r²SCAN on HSE06 geometries run on alpha-quartz silicon(IV) oxide (space group P3221), Ga dopant on a Si site complexed with a N dopant on an O site, charge -1, spin 1/2, about C1 symmetry, nucleus: O with 1 Si at 1.58 Å and 1 Ga at 1.81 Å, 2.98 Å from the atom with the most spin (remark: in a test radical the isotropic part was over 25% off the all-electron value) finished: Fermi contact hyperfine coupling a_iso of ¹⁷O = -0.70 MHz, axial component of the ¹⁷O hyperfine tensor, (A∥ − A_iso)/2 = -1.66 MHz
PBEsol on HSE06 geometries run on monoclinic HfO2 (space group P21/c), interstitial Mo, charge -3, spin 1/2, about C1 symmetry, nucleus: O with 4 Hf at 2.11 to 2.25 Å, 3.63 Å from the atom with the most spin (remark: this charge is never the stable one) finished: Fermi contact hyperfine coupling a_iso of ¹⁷O = -7.12 MHz, axial component of the ¹⁷O hyperfine tensor, (A∥ − A_iso)/2 = -2.31 MHz, ¹⁷O NQCC = -0.88 MHz, integrated spin magnetization in the atom's Voronoi volume = 0.038 electrons